Computed values

formula  symmetry  theory  result
Y$_4$AgZnAl$_2$  R$\bar{3}$m, no. 166  r2SCAN meta-GGA  interband contribution to ε$_2$ at 0.5 eV 33; interband contribution to ε$_2$ at 0.75 eV 22; interband contribution to ε$_2$ at 1 eV 12; interband contribution to ε$_2$ at 1.25 eV 24; interband contribution to ε$_2$ at 1.5 eV 28; interband contribution to ε$_2$ at 2 eV 21
SrMg$_4$Au$_2$  P4$_2$/mnm, no. 136  r2SCAN meta-GGA  interband contribution to ε$_2$ at 0.5 eV 88; interband contribution to ε$_2$ at 0.75 eV 66; interband contribution to ε$_2$ at 1 eV 54; interband contribution to ε$_2$ at 1.25 eV 34; interband contribution to ε$_2$ at 1.5 eV 25; interband contribution to ε$_2$ at 2 eV 15
Zr$_3$AsN  Cmcm, no. 63  r2SCAN meta-GGA  interband contribution to ε$_2$ at 0.5 eV 50; interband contribution to ε$_2$ at 0.75 eV 45; interband contribution to ε$_2$ at 1 eV 40; interband contribution to ε$_2$ at 1.25 eV 30; interband contribution to ε$_2$ at 1.5 eV 26; interband contribution to ε$_2$ at 2 eV 20
Sn$_4$Bi$_3$  R$\bar{3}$m, no. 166  r2SCAN+rVV10  interband contribution to ε$_2$ at 3 eV 2.0; interband contribution to ε$_2$ at 5 eV 0.89